Calculated properties

cubic CrFe$_6$Ge (No. 200)
functional: r2SCAN
imaginary part of the interband dielectric function at 0.5 eV: 72
imaginary part of the interband dielectric function at 0.75 eV: 55
imaginary part of the interband dielectric function at 1 eV: 35
imaginary part of the interband dielectric function at 1.25 eV: 30
imaginary part of the interband dielectric function at 1.5 eV: 35
imaginary part of the interband dielectric function at 2 eV: 31

Ti3TaNb4 (Immm)
functional: r2SCAN
imaginary part of the interband dielectric function at 3 eV: 16
imaginary part of the interband dielectric function at 5 eV: 14

Zr4As3 (I-43d)
functional: r2SCAN
imaginary part of the interband dielectric function at 3 eV: 9.7
imaginary part of the interband dielectric function at 5 eV: 11

orthorhombic Hf$_3$Rh$_2$CuGaAl$_2$ (No. 38)
functional: r2SCAN
imaginary part of the interband dielectric function at 0.5 eV: 8.5
imaginary part of the interband dielectric function at 0.75 eV: 16
imaginary part of the interband dielectric function at 1 eV: 33
imaginary part of the interband dielectric function at 1.25 eV: 51
imaginary part of the interband dielectric function at 1.5 eV: 33
imaginary part of the interband dielectric function at 2 eV: 23

Ca2MgAu3Al4 (P-4m2)
functional: r2SCAN
imaginary part of the interband dielectric function at 0.5 eV: 80
imaginary part of the interband dielectric function at 0.75 eV: 33
imaginary part of the interband dielectric function at 1 eV: 19
imaginary part of the interband dielectric function at 1.25 eV: 14
imaginary part of the interband dielectric function at 1.5 eV: 12
imaginary part of the interband dielectric function at 2 eV: 9.1

cubic MgNiRhZn (No. 216)
functional: r2SCAN
imaginary part of the interband dielectric function at 0.5 eV: 23
imaginary part of the interband dielectric function at 0.75 eV: 25
imaginary part of the interband dielectric function at 1 eV: 28
imaginary part of the interband dielectric function at 1.25 eV: 27
imaginary part of the interband dielectric function at 1.5 eV: 24
imaginary part of the interband dielectric function at 2 eV: 18

tetragonal ScRu$_4$B$_4$ (No. 142)
functional: r2SCAN
imaginary part of the interband dielectric function at 3 eV: 19
imaginary part of the interband dielectric function at 5 eV: 9.7

tetragonal Pd$_5$PbP (No. 123)
functional: r2SCAN
imaginary part of the interband dielectric function at 0.5 eV: 23
imaginary part of the interband dielectric function at 0.75 eV: 28
imaginary part of the interband dielectric function at 1 eV: 29
imaginary part of the interband dielectric function at 1.25 eV: 35
imaginary part of the interband dielectric function at 1.5 eV: 30
imaginary part of the interband dielectric function at 2 eV: 26

orthorhombic BaAl$_2$ (No. 74)
functional: r2SCAN
imaginary part of the interband dielectric function at 0.5 eV: 23
imaginary part of the interband dielectric function at 0.75 eV: 19
imaginary part of the interband dielectric function at 1 eV: 21
imaginary part of the interband dielectric function at 1.25 eV: 30
imaginary part of the interband dielectric function at 1.5 eV: 33
imaginary part of the interband dielectric function at 2 eV: 27

TaV6Mo5 (Cmmm)
functional: r2SCAN
imaginary part of the interband dielectric function at 0.5 eV: 84
imaginary part of the interband dielectric function at 0.75 eV: 38
imaginary part of the interband dielectric function at 1 eV: 28
imaginary part of the interband dielectric function at 1.25 eV: 26
imaginary part of the interband dielectric function at 1.5 eV: 27
imaginary part of the interband dielectric function at 2 eV: 28

Y2Ag3In (Fmmm)
functional: r2SCAN
imaginary part of the interband dielectric function at 0.5 eV: 83
imaginary part of the interband dielectric function at 0.75 eV: 53
imaginary part of the interband dielectric function at 1 eV: 31
imaginary part of the interband dielectric function at 1.25 eV: 19
imaginary part of the interband dielectric function at 1.5 eV: 15
imaginary part of the interband dielectric function at 2 eV: 12

tetragonal RhIr$_3$Al$_4$ (No. 139)
functional: r2SCAN
imaginary part of the interband dielectric function at 3 eV: 12
imaginary part of the interband dielectric function at 5 eV: 7.2

tetragonal La$_5$PdTe$_4$ (No. 139)
functional: r2SCAN+rVV10
imaginary part of the interband dielectric function at 3 eV: 5.1
imaginary part of the interband dielectric function at 5 eV: 8.7

orthorhombic Ti$_2$ZnAl$_3$ (No. 65)
functional: r2SCAN
imaginary part of the interband dielectric function at 3 eV: 12
imaginary part of the interband dielectric function at 5 eV: 16

tetragonal LaRuRhSi$_2$ (No. 119)
functional: r2SCAN
imaginary part of the interband dielectric function at 3 eV: 10
imaginary part of the interband dielectric function at 5 eV: 9.0

cubic NiRuCuGe (No. 216)
functional: r2SCAN
imaginary part of the interband dielectric function at 3 eV: 14
imaginary part of the interband dielectric function at 5 eV: 6.9

Ag5BiS5 (C2/m)
functional: r2SCAN
imaginary part of the interband dielectric function at 0.5 eV: 34
imaginary part of the interband dielectric function at 0.75 eV: 14
imaginary part of the interband dielectric function at 1 eV: 7.4
imaginary part of the interband dielectric function at 1.25 eV: 4.3
imaginary part of the interband dielectric function at 1.5 eV: 6.2
imaginary part of the interband dielectric function at 2 eV: 4.3

monoclinic Ta$_2$RuPt (No. 12)
functional: r2SCAN
imaginary part of the interband dielectric function at 3 eV: 18
imaginary part of the interband dielectric function at 5 eV: 14

cubic Pt$_7$Cu (No. 225)
functional: r2SCAN
imaginary part of the interband dielectric function at 0.5 eV: 104
imaginary part of the interband dielectric function at 0.75 eV: 66
imaginary part of the interband dielectric function at 1 eV: 41
imaginary part of the interband dielectric function at 1.25 eV: 31
imaginary part of the interband dielectric function at 1.5 eV: 26
imaginary part of the interband dielectric function at 2 eV: 20

cubic Nb$_6$InSi (No. 200)
functional: r2SCAN
imaginary part of the interband dielectric function at 0.5 eV: 105
imaginary part of the interband dielectric function at 0.75 eV: 61
imaginary part of the interband dielectric function at 1 eV: 37
imaginary part of the interband dielectric function at 1.25 eV: 39
imaginary part of the interband dielectric function at 1.5 eV: 30
imaginary part of the interband dielectric function at 2 eV: 25

Sc3ZrRh4 (R-3m)
functional: r2SCAN
imaginary part of the interband dielectric function at 0.5 eV: 56
imaginary part of the interband dielectric function at 0.75 eV: 31
imaginary part of the interband dielectric function at 1 eV: 25
imaginary part of the interband dielectric function at 1.25 eV: 20
imaginary part of the interband dielectric function at 1.5 eV: 16
imaginary part of the interband dielectric function at 2 eV: 11

Ca2Au2Ga (Immm)
functional: r2SCAN
imaginary part of the interband dielectric function at 0.5 eV: 51
imaginary part of the interband dielectric function at 0.75 eV: 66
imaginary part of the interband dielectric function at 1 eV: 51
imaginary part of the interband dielectric function at 1.25 eV: 37
imaginary part of the interband dielectric function at 1.5 eV: 24
imaginary part of the interband dielectric function at 2 eV: 7.4

tetragonal PdPtCu$_6$ (No. 123)
functional: r2SCAN
imaginary part of the interband dielectric function at 0.5 eV: 14
imaginary part of the interband dielectric function at 0.75 eV: 12
imaginary part of the interband dielectric function at 1 eV: 22
imaginary part of the interband dielectric function at 1.25 eV: 27
imaginary part of the interband dielectric function at 1.5 eV: 25
imaginary part of the interband dielectric function at 2 eV: 16

epsilon-copper(I) antimonide
functional: r2SCAN
imaginary part of the interband dielectric function at 0.5 eV: 54
imaginary part of the interband dielectric function at 0.75 eV: 51
imaginary part of the interband dielectric function at 1 eV: 50
imaginary part of the interband dielectric function at 1.25 eV: 37
imaginary part of the interband dielectric function at 1.5 eV: 33
imaginary part of the interband dielectric function at 2 eV: 30